DFT results

HISS predicts that a Zr-site vacancy in monoclinic ZrO2 (net spin moment: 1 μB for charge -1, 0 μB for charge -2, metastable defect configuration for charge -1) (remark: one charge is never the lowest (negative U); the host also self-traps holes; from an extrapolated curve; such barriers missed their lab check, and real ones can be far lower) has a hole capture barrier Eb (classical, CCD, initial charge state q = -2) of 0.13 eV.
rev-vdW-DF2 predicts that Co2Al9 (space group P21/c, No. 14) has a cell volume per atom of 15.0 Å^3/atom.
B2GP-PLYP-D3(BJ)//ωB97X-D3(BJ) gives the gas-phase dissociative ionization e⁻ + AlEt → Al + C2H5⁺ + 2 e⁻ (remark: not checked against measurements) a 0 K thermochemical threshold energy of 10.79 eV.
PBEsol on r2SCAN geometries gives a Li interstitial defect in Ti5Si3 (space group P63/mcm, No. 193) (remark: not checked against measurements) an impurity formation energy of Li with μ_Li = E_bulk(Li) of 1.88 eV.
r2SCAN-D4//ωB97X-D3(BJ) predicts that gaseous CF3OCF=CF2 (name: perfluoro(methyl vinyl ether)) has an adiabatic ionization energy (AIE) of 9.15 eV.
r2SCAN+rVV10 predicts that rutile-structured TiO2 with Ti-site co-substitution of 1 In and 1 V per 8-f.u. supercell (relaxed to zero stress, lowest-energy configuration sampled, SG P1) (remark: not checked against measurements) has an effective number of neighbours coordinating vanadium of 4.2, a Δr_max(V) from the ideal site of 0.31 Å, an average distance from In to its bonded neighbors of 2.117 Å, a length of the shortest bond to any indium atom of 2.070 Å, an effective number of neighbours coordinating indium of 5.9 and a Δr_max(In) from the ideal site of 0.03 Å.
r2SCAN with HSE06 band edges predicts that a Bi substitutional on Ga in CuAu-ordered Ga0.5Al0.5As (space group P-4m2, No. 115) (alloy with ordered site occupancies) (remark: spin-orbit coupling matters here, and is left out) has a transition level ε(+/0) measured from the VBM of 0.82 eV and a transition level ε(+/0) measured down from the CBM of 1.03 eV.
r2SCAN+rVV10 predicts that polar orthorhombic (Pca21) ZrO2 with Al on 6.25% of the cation sites and Ta on 6.25% of the cation sites ((001) film, 0% biaxial strain, Zr28Al2Ta2O64 SQS cell, single domain, axis 1 = long axis, axis 3 ∥ P (fluorite reference)) has a piezoelectric tensor component e33 at fixed internal coordinates of 0.61 C m⁻², an internal-strain contribution to the piezoelectric constant e33 of -2.40 C m⁻² and a clamped-ion elastic stiffness constant c33 of 438 GPa.
r2SCAN predicts that Al,Ce-codoped polar orthorhombic (Pca2_1) ZrO2 with Al on 6.25% and Ce on 3.12% of the cation sites and compensating vacancies on 1.56% of the O sites (stress-free, one Zr29Al2CeO63 SQS, monodomain, 1 = long axis, 3 = polarization direction with fluorite as the nonpolar reference) (remark: not checked against measurements) has an elastic constant C11 of 309 GPa, an elastic constant C22 of 375 GPa, an elastic constant C33 of 369 GPa, an elastic constant C23 of 128 GPa, an elastic constant C13 of 100 GPa and an elastic constant C12 of 126 GPa.
PBEsol on r2SCAN geometries gives Sb substituting for Ga at the I2 intrinsic stacking fault on (0001) in GaN (space group P63mc, No. 186) (charge state 0) (remark: not checked against measurements; a lower structure may be missing) a segregation energy at the site closest to the fault plane (negative = bound) of 0.018 eV and a segregation energy at the lowest-energy site near the fault (negative = bound) of -0.049 eV.
transition-state theory on optB88-vdW//r2SCAN+rVV10 predicts that the reaction Mo(NMe2)4 → C8H23MoN4* + H* (by C-H scission; Mo(NMe2)4 = tetrakis(dimethylamido)molybdenum) on bare Pt(111) slab (1.07 nm² surface unit cell, gas-phase pressure of 10 Pa) (remark: r2SCAN+rVV10 missed its lab check on sticking probabilities; with estimated vibrations) has an Arrhenius activation energy referenced to the adsorbed state at 250 °C of 0.71 eV, a log10 of the surface reaction rate constant relative to the adsorbed state, k in s⁻¹, T = 250 °C of 7.2 and a log10 of the backward rate constant (s⁻¹) at 250 °C of 6.0.
RPBE gives Br* on clean Mo(110) (surface concentration 0.89E14 cm-2) (remark: the same calculation in r2SCAN+rVV10 missed its lab check) an electronic adsorption energy ΔE_ads, exothermic negative of -3.49 eV and a ΔE_ads relative to ½ Br2(g) of -2.37 eV.